Calculations on an ordered monolayer of the phosphonic acid C8H19O3P (R-PO(OH)2 → RPO3* + H2, R = octyl) on bare W(110) (4.04 molecules per nm², 2 per cell) with BEEF-vdW on rev-vdW-DF2 geometries (remark: not checked against measurements) yield a reaction energy per molecule (from the uncoated surface and the gas, negative if favourable) of -3.48 eV and a work function of the uncoated surface of 5.07 eV.
Calculations on an ordered monolayer of the amine C18H39N (R-NH2 → RNH2*, R = octadecyl) on (110) face of bare molybdenum (4.09 molecules/nm², 2 per cell) with rev-vdW-DF2 (remark: not checked against measurements) yield a reaction energy per molecule (from the uncoated surface and the gas, negative if favourable) of -2.53 eV, a reaction energy per area (from the uncoated surface and the gas, negative if favourable) of -10.3 eV/nm² and a work function of the uncoated surface of 4.83 eV.
With r2SCAN+rVV10 on rev-vdW-DF2 geometries, we obtain for an ordered monolayer of the thiol C12H10S (R-SH → RS* + ½ H2, R = biphenyl-4-yl) on clean TiN(100) (3.74 molecules/nm², 1 per cell) (remark: not checked against measurements) a reaction energy per molecule (from the uncoated surface and the gas, negative if favourable) of -2.07 eV and a work function of the uncoated surface of 2.79 eV.
Calculations on an ordered monolayer of the thiol C10H5F17S (R-SH → RS* + ½ H2, R = 1H,1H,2H,2H-perfluorodecyl) on (0001) face of bare ruthenium (3.17 molecules/nm², 2 per cell) with rev-vdW-DF2 (remark: not checked against measurements) yield a reaction energy per molecule (from the uncoated surface and the gas, negative if favourable) of -2.80 eV, a reaction energy per area (from the uncoated surface and the gas, negative if favourable) of -8.9 eV/nm² and a work function of the uncoated surface of 5.34 eV.
With r2SCAN+rVV10 on rev-vdW-DF2 geometries, we obtain for an ordered monolayer of the thiol C6H6S (R-SH → RS* + ½ H2, R = phenyl) on bare Cu(100) (5.26 molecules per nm², 2 per cell) (remark: not checked against measurements; without the metal adatoms that real thiolates bind) a reaction energy per molecule (from the uncoated surface and the gas, negative if favourable) of -2.03 eV.
With optB88-vdW on rev-vdW-DF2 geometries, we obtain for an ordered monolayer of the sulfonic acid C8H18O3S (R-SO3H → RSO3* + H*, R = octyl, H* on a surface anion) on clean alpha-Al2O3 (0001) (5.11 molecules/nm², 1 per cell) (remark: not checked against measurements) a reaction energy per molecule (from the uncoated surface and the gas, negative if favourable) of -3.43 eV.
Calculations on an ordered monolayer of the sulfonic acid C6H6O3S (R-SO3H → RSO3* + H*, R = phenyl, H* on a surface anion) on pristine (101) face of TiO2 in the anatase structure (5.17 molecules/nm², 2 per cell) with rev-vdW-DF2 (remark: not checked against measurements) yield a reaction energy per molecule (from the uncoated surface and the gas, negative if favourable) of -1.41 eV and a reaction energy per area (from the uncoated surface and the gas, negative if favourable) of -7.3 eV/nm².
Calculations on an ordered monolayer of the carboxylic acid C13H10O2 (R-COOH → RCOO* + H*, R = biphenyl-4-yl, H* on a surface anion) on clean (-111) surface of monoclinic HfO2 (4.58 molecules/nm², 2 per cell) with rev-vdW-DF2 (remark: not checked against measurements) yield a reaction energy per molecule (from the uncoated surface and the gas, negative if favourable) of -2.71 eV and a reaction energy per area (from the uncoated surface and the gas, negative if favourable) of -12.4 eV/nm².
With optB88-vdW on rev-vdW-DF2 geometries, we obtain for an ordered monolayer of the amine C8H19N (R-NH2 → RNH2*, R = octyl) on clean (001) surface of monoclinic WO3 (3.69 molecules/nm², 2 per cell) (remark: not checked against measurements) a reaction energy per molecule (from the uncoated surface and the gas, negative if favourable) of -2.46 eV.
Calculations on an ordered monolayer of the alcohol C10H5F17O (R-OH → RO* + H*, R = 1H,1H,2H,2H-perfluorodecyl, H* on a surface anion) on clean Cu2O(111) (1.61 molecules/nm², 1 per cell) with optB88-vdW on rev-vdW-DF2 geometries (remark: not checked against measurements; a non-stoichiometric surface may be more stable; protons moved, so the layer isn't quite the equation's product; includes a rearrangement of the surface; the reference surface relaxed to a lower form) yield a reaction energy per molecule (from the uncoated surface and the gas, negative if favourable) of -2.24 eV.